DFT results

rhombohedral ordered Ga₀.₇₅Al₀.₂₅P₀.₅Sb₀.₅ (space group R3m, No. 160), [112̄0] axis strained uniaxially by -1.2% by PET-OMAD-S (machine-learned potential) (remark: without LO-TO splitting) -> highest zone-center phonon 415 cm-1
orthorhombic Y₂LuN₃ (space group Imm2, No. 44) by DFT (PBEsol) (remark: without LO-TO splitting) -> highest zone-center phonon 552 cm-1
hexagonal TiTe₂ (space group P6₃/mmc, No. 194) by DFT-LDA (remark: without LO-TO splitting) -> highest zone-center phonon 282 cm-1
tetragonal Cu₂SrO₂ (space group I4₁/amd, No. 141), [110] axis strained uniaxially by -1.6% by DFT (r2SCAN) (remark: without LO-TO splitting) -> highest zone-center phonon 609 cm-1
tetragonal AgRh₂Y₃ (space group P4/mmm, No. 123) by DFT (r2SCAN) (remark: without LO-TO splitting) -> highest zone-center phonon 189 cm-1
trigonal Nb₂HfS₆ (space group P3̄1m, No. 162) by DFT-LDA (remark: without LO-TO splitting) -> highest zone-center phonon 377 cm-1
tetragonal Sn₂Co (space group I4/mcm, No. 140), [110] axis strained uniaxially by +1.5% by DFT (PBEsol) (remark: without LO-TO splitting) -> highest zone-center phonon 229 cm-1
tetragonal NiFe₃Hf₈ (space group P422, No. 89) by DFT (r2SCAN) (remark: without LO-TO splitting) -> highest zone-center phonon 288 cm-1
tetragonal GaNi₂IrB (space group P4/mmm, No. 123) by hybrid DFT (HSE06) (remark: without LO-TO splitting) -> highest zone-center phonon 715 cm-1
trigonal SnAu₂STe₂ (space group P3m1, No. 156), in the unit cell of In₂SnSTe₂ by DFT (r2SCAN) (remark: doubtful: this method may have relaxed the cell to another structure than the given one; without LO-TO splitting) -> highest zone-center phonon 192 cm-1
rhombohedral AlGa₅P₂As₄ (space group R3, No. 146) by GFN1-xTB (tight binding) (remark: without LO-TO splitting) -> highest zone-center phonon 361 cm-1
tetragonal AlIr₂TaCa (space group I4̄m2, No. 119) by SOGGA11 (remark: without LO-TO splitting) -> highest zone-center phonon 315 cm-1
MgPb2Fe2S5 (space group R3m) by DFT (PBEsol) (remark: without LO-TO splitting) -> highest zone-center phonon 295 cm-1
rhombohedral ordered In₀.₆Ga₀.₄As₀.₂Sb₀.₈ (space group R3m, No. 160), [0001] axis strained uniaxially by -2.25% by PET-OMAD-S (machine-learned potential) (remark: without LO-TO splitting) -> highest zone-center phonon 244 cm-1
tetragonal WTa₄ (space group I4/m, No. 87) by DFT (PBEsol) (remark: without LO-TO splitting) -> highest zone-center phonon 167 cm-1
1T-TaSe₂, under uniaxial strain of +1.6% in the [112̄0] direction, other dimensions fixed by r2SCAN+D3(BJ) (remark: without LO-TO splitting) -> highest zone-center phonon 265 cm-1